Experimentally, As2Te3 (C2/m) has a formation enthalpy of -38 kJ/mol, or -0.0788 eV/atom. We ran vdW-DF3-opt2 on alpha-As2Te3 [C2/m, No. 12] and found that its heat of formation is 0.0 eV/atom.

When NbOBr2 [C2, No. 5] is calculated with vdW-DF-cx, the heat of formation is -1.6 eV/atom.

We ran r2SCAN+rVV10 on (NO)(CO2)(BF4) [Cm, No. 8] and found that its heat of formation is -1.8 eV/atom.

We ran r²SCAN on Cu2HgSiSe2S2 [C2, No. 5] and found that its heat of formation is -0.4 eV/atom.

We ran r2SCAN+rVV10 on ordered Na0.5Li0.5VMoO6 [P1, No. 1] and found that its heat of formation is -2.3 eV/atom.

We ran HSEsol on Li4MgPtS4 [C2/m, No. 12] and found that its heat of formation is -1.2 eV/atom.

When NaSiB6 [Cmce] is calculated with r2SCAN+rVV10, the heat of formation is -0.1 eV/atom.

We ran GGA-PBEsol on Tc6NiSn [P-6m2, No. 187] and found that its heat of formation is 0.1 eV/atom.

When Sc2BiTe [Pbcm, No. 57] is calculated with r2SCAN+rVV10, the heat of formation is -1.1 eV/atom.

We ran r²SCAN on ZnAl3SiN5 [Cm, No. 8] and found that its heat of formation is -1.3 eV/atom.

Experiment gives MgS (Fm-3m) a formation enthalpy of -346 kJ/mol, or -1.79 eV/atom (298.15 K). We ran HSE on MgS [F-43m] and found that its heat of formation is -1.6 eV/atom.

In experiments on BaSO4 (Pnma), the formation enthalpy is -1473 kJ/mol, or -2.544 eV/atom (barite, 298 K). When baryte (BaSO4) is calculated with r²SCAN, the heat of formation is -2.5 eV/atom.

We ran r²SCAN on Y5Bi2O6F9 [Cm] and found that its heat of formation is -3.6 eV/atom.

When Li2PdC2 [P-3m1] is calculated with HSE, the heat of formation is -0.1 eV/atom.

We ran r2SCAN+rVV10 on Ca2Bi [I4/mmm, No. 139] and found that its heat of formation is -0.9 eV/atom.

When Ba3Sc2IrO9 [P-3m1, No. 164] is calculated with r²SCAN, the heat of formation is -2.8 eV/atom.